First-principles data

We ran revTPSS on a tantalum-for-tungsten substitution in NbWSSe3 (P3m1) (1 in every 4 substituted) (remark: doubtful) and found that its density of states within about 0.4 eV of the Fermi energy is 0.483 states/eV per atom.